Simulation summary

DFT-r2SCAN gives an O atom (bonded to 2 Ga and 1 Zn; 3.68 Å from the defect) at interstitial H (charge -1; as a hydroxyl; nearest metals Zn at 2.5 Å, In at 2.7 Å, In at 2.7 Å, Zn at 3.1 Å and In at 3.3 Å) in InGaZnO4 in a low-density amorphous state at 5.24 g/cm³ (remark: such values missed their lab check; a learned potential made the glass; it may ionize in a larger cell; metals trap two of the electrons, and in HSE06 such forms are almost never as stable as charge +1; includes a lasting rearrangement of the glass) a ¹⁷O C_Q of 5.35 MHz and an EFG asymmetry parameter η of 0.72.

HSE06 on r2SCAN geometries gives an O atom (bonded to 3 In and 1 Ga; 3.18 Å from the defect) at interstitial H (charge -1; as H on metal; nearest metals In at 1.8 Å, Ga at 2.1 Å, In at 2.3 Å, Ga at 3.3 Å and In at 3.4 Å) in amorphous In-Ga oxide (In:Ga = 1:1) (remark: such values missed their lab check; a learned potential made the glass; usually not the lowest form at this charge) a ¹⁷O C_Q of 2.70 MHz.